| Compound | Space group | Case | Theory | Remark | Result | experiment |
|---|---|---|---|---|---|---|
| orthorhombic AlCu₃Pt | Imm2, orthorhombic | - | PBEsol | - | E_form -0.34 eV per atom | - |
| tetragonal UAsSe | I4/mmm, tetragonal | - | HSE06 | - | DOS near EF (about ±0.2 eV) 0.286 states/eV per atom; degree of spin polarisation around EF 61.21 %; maximum atom-resolved spin moment 2.441 Bohr magnetons | UAsSe (P4/nmm): ordered moment = 1.36 μB (for U, neutron diffraction) |
| tetragonal In₂AlMnEu | P4/mmm, tetragonal | - | r2SCAN | doubtful; without LO-TO splitting | highest-frequency Γ mode without LO–TO splitting 432 1/cm | - |
| SrSi4O9 | C2 | - | HISS | - | V/N 10.8 Å³ per atom | - |
| Zr2SnS6 | P-3m1 | -2.4% biaxial strain in the (0001) plane | r2SCAN+D3(BJ) | - | average electron effective mass 0.52 m_e | - |
| orthorhombic Ir₆ZrHf₂Sc₃ | Cmmm, orthorhombic | - | r2SCAN+SOC | - | V/N 17.1 Å³ per atom | - |
| orthorhombic Ni₇FeB₄ | Cmm2, orthorhombic | shear strain of +3% between the [001] and [010] directions | HSE06 | - | magnetization M 0.39 μB per atom | - |
| cubic Xe | Fm3̄m, cubic | - | DSH | - | calculated band gap 10.21 eV | Xe (fcc, Fm-3m): band gap = 9.3 eV |
| tetragonal ZnTl₂F₄ | I4/mmm, tetragonal | -1% equibiaxial strain in (001) | r2SCAN | - | median optical excitation energy 7.764 eV; strain energy per atom 1.232 meV per atom; mean in-plane normal stress in the tension-positive convention -0.951 GPa | - |
| cubic RbCs₂AsF₆ | Fm3̄m, cubic | - | PBEsol | - | median optical excitation energy 11.05 eV | - |
| C28H14S2 | P-1 | - | rVV10 | doubtful: the cell isn't fully relaxed | E_form -0.05 eV per atom | - |
| rhombohedral BiAlO3 | R3c | -0.5% biaxial strain in the (11-20) plane | r2SCAN | - | strain energy per atom 0.628 meV per atom; mean in-plane normal stress in the tension-positive convention -1.476 GPa | - |
| tetragonal Cu₅FCl₄ | I4/mmm, tetragonal | - | PBEsol | - | V/N 15.6 Å³ per atom | - |
| rhombohedral Mg₇Se₅Te₂ | R3m, rhombohedral | -1% uniaxial deformation along [112̄0] | PBEsol | - | calculated minimum direct band gap 1.428 eV | - |
| rhombohedral Al₄Au₃AgO₈ | R3̄m, rhombohedral | - | PBEsol | - | average electron effective mass 0.64 m_e | - |
| CrFeIr2 | P2/m | - | PBEsol | - | reflectance at 589 nm 68.03 %; n(589 nm) 5.128; n(193 nm) 0.894 | - |
| KCuPS4 | I-4 | - | r2SCAN | doubtful | average electron effective mass 1.21 m_e | - |
| tetragonal Ni₅Fe₃ | P4/mmm, tetragonal | pressurized to 3 GPa | PBEsol+DMFT | - | max. long-lived d moment (PM state) 2.192 Bohr magnetons; largest unscreened (instantaneous) d-shell local moment 2.566 Bohr magnetons | - |
| Ba2CoZnO2S2 | P3m1 | - | HSE06 | doubtful: two programs disagree under PBEsol | calculated band gap 3.09 eV | - |
| monoclinic InAu₅Pd₆ | P2/m, monoclinic | - | PBEsol | - | mass density 15.11 g/cc; average distance from each atom to its closest neighbor 2.764 angstrom; length of lattice vector a 4.688 angstrom; cell parameter along the b axis 5.920 angstrom; c-axis length 6.941 angstrom; interaxial angle β in the conventional cell 97.32 deg | - |
| Ba2SrAl2SnO9 | P-3m1 | +0.75% biaxial strain in the (0001) plane | PBEsol | - | DOS near EF (about ±0.4 eV) 0.701 states/eV per atom; strain energy per atom 1.050 meV per atom; mean in-plane normal stress in the tension-positive convention 2.129 GPa | - |
| trigonal PbSnC₂ | P3m1, trigonal | - | r2SCAN+rVV10 | - | V/N 17.9 Å³ per atom | - |
| orthorhombic Sn₂SeTe | Pmn2₁, orthorhombic | - | GW (G0W0 from HSE06) | - | calculated minimum direct band gap 1.193 eV | - |
| trigonal KCsGe₂Sb₂ | P3m1, trigonal | at the lattice parameters of CsKGe₂As₂ | r2SCAN | - | average distance from each atom to its closest neighbor 2.886 angstrom; average distance from the Sb site to its 3 nearest neighbors 2.642 angstrom | - |